First-principles data

formula; symmetry; system; method; result
HfN; P63/mmc; (11-20) surface, 6.3 Å film; r2SCAN meta-GGA; "average nearest-neighbour interatomic distance 2.114 Å; slab thickness between the outermost nuclei 4.676 Å; smallest interatomic separation 2.057 Å"
rhombohedral Sn4Ti6Y; R-3m; (10-11) surface, 14.5 Å thick; r2SCAN meta-GGA; "average nearest-neighbour interatomic distance 2.820 Å; slab thickness between the outermost nuclei 12.88 Å; smallest interatomic separation 2.772 Å"
tetragonal GaRh2V; I4/mmm; (100) surface, 3.9 Å thick; r2SCAN meta-GGA; "average nearest-neighbour interatomic distance 2.517 Å; slab thickness between the outermost nuclei 2.297 Å; smallest interatomic separation 2.467 Å"
orthorhombic AlCuCa; Pnma; (100) surface, 3.5 Å thick; r2SCAN meta-GGA; "average nearest-neighbour interatomic distance 2.577 Å; slab thickness between the outermost nuclei 2.040 Å; smallest interatomic separation 2.449 Å"
delafossite silver indium oxide; -; (10-10) surface, 5.7 Å thick; r2SCAN meta-GGA; "average nearest-neighbour interatomic distance 2.036 Å; slab thickness between the outermost nuclei 6.778 Å; smallest interatomic separation 1.949 Å"
TaMoAs2; P-3m1; (10-10) surface, 11.5 Å film; r2SCAN meta-GGA; "average nearest-neighbour interatomic distance 2.519 Å; slab thickness between the outermost nuclei 10.86 Å; smallest interatomic separation 2.418 Å"
tetragonal ZnHf5; P4/mmm; (110) surface, 8.9 Å thick; r2SCAN meta-GGA; "average nearest-neighbour interatomic distance 2.910 Å; slab thickness between the outermost nuclei 6.732 Å; smallest interatomic separation 2.815 Å"
Hf2Pt2GaBi; I-42d; (110) surface, 6.7 Å film; r2SCAN meta-GGA; "average nearest-neighbour interatomic distance 2.632 Å; slab thickness between the outermost nuclei 5.204 Å; smallest interatomic separation 2.551 Å"
Zr4NbPd3; P4/mmm; (110) surface, 4.8 Å film; r2SCAN meta-GGA; "average nearest-neighbour interatomic distance 2.676 Å; slab thickness between the outermost nuclei 2.581 Å; smallest interatomic separation 2.650 Å"
Sc2Au6In; C2/m; (100) surface, 8.7 Å film; r2SCAN meta-GGA; "average nearest-neighbour interatomic distance 2.751 Å; slab thickness between the outermost nuclei 7.581 Å; smallest interatomic separation 2.671 Å"
SnZr3; -; (001) film, t ≈ 10 Å, outermost Sn atoms replaced with Ge; GGA-PBEsol; "average nearest-neighbour interatomic distance 2.928 Å; distance between the outermost atomic planes 7.502 Å; first-neighbor distance from a substitutional site to the film's host atoms 2.891 Å"
hexagonal Sn2In3PtY3; P-62m; (10-10) surface, 6.5 Å thick; r2SCAN meta-GGA; "average nearest-neighbour interatomic distance 2.903 Å; slab thickness between the outermost nuclei 4.811 Å; smallest interatomic separation 2.850 Å"
RuIn3; P42/mnm; (100) surface, 7.0 Å film; r2SCAN meta-GGA; "average nearest-neighbour interatomic distance 2.590 Å; slab thickness between the outermost nuclei 5.732 Å; smallest interatomic separation 2.351 Å"
Cs2RbMnO4; Imm2; (100) surface, 9.4 Å film; HSE06 hybrid DFT; "average nearest-neighbour interatomic distance 2.106 Å; slab thickness between the outermost nuclei 8.800 Å; smallest interatomic separation 1.650 Å"
trigonal Cd2KRbAs2; P-3m1; (11-20) surface, 6.8 Å thick; HSE06 hybrid DFT; "average nearest-neighbour interatomic distance 2.826 Å; slab thickness between the outermost nuclei 4.969 Å; smallest interatomic separation 2.497 Å"
hexagonal PdBaP; P6_3/mmc; (11-20) surface, 8.3 Å thick; r2SCAN meta-GGA; "average nearest-neighbour interatomic distance 2.647 Å; slab thickness between the outermost nuclei 6.531 Å; smallest interatomic separation 2.333 Å"
monoclinic Ni2Co2Ru3; Cm; (010) surface, 6.4 Å thick; GGA-PBEsol; "average nearest-neighbour interatomic distance 2.426 Å; slab thickness between the outermost nuclei 5.002 Å; smallest interatomic separation 2.381 Å"
YbCuSb; P63mc; (11-20) surface, 8.9 Å film; GGA-PBEsol; "average nearest-neighbour interatomic distance 2.682 Å; slab thickness between the outermost nuclei 6.894 Å; smallest interatomic separation 2.605 Å"
orthorhombic TiHfN2; Pmmn; (010) surface, 4.4 Å thick; r2SCAN meta-GGA; "average nearest-neighbour interatomic distance 2.131 Å; slab thickness between the outermost nuclei 2.432 Å; smallest interatomic separation 2.109 Å"
tetragonal GaNi2Pt; I-4m2; (100) surface, 5.6 Å thick; r2SCAN meta-GGA; "average nearest-neighbour interatomic distance 2.519 Å; slab thickness between the outermost nuclei 3.834 Å; smallest interatomic separation 2.470 Å"
monoclinic Zn3NiY; P2_1/m; (010) surface, 4.0 Å thick; GGA-PBEsol; "average nearest-neighbour interatomic distance 2.458 Å; slab thickness between the outermost nuclei 2.515 Å; smallest interatomic separation 2.405 Å"
cubic IrYCa; F-43m; (110) surface, 21.4 Å thick; r2SCAN meta-GGA; "average nearest-neighbour interatomic distance 2.865 Å; slab thickness between the outermost nuclei 19.78 Å; smallest interatomic separation 2.659 Å"
monoclinic Ta2Hf2S3Se5; Pm; sheet, 1 layer thick; r2SCAN+D3(BJ); "average nearest-neighbour interatomic distance 2.552 Å; distance between the outermost atomic planes 3.377 Å; lattice parameter a 3.567 Å; lattice constant b 12.37 Å"
orthorhombic AlCr2B2; Cmmm; (100) surface, 8.7 Å thick; GGA-PBEsol; "average nearest-neighbour interatomic distance 2.001 Å; slab thickness between the outermost nuclei 7.282 Å; smallest interatomic separation 1.723 Å"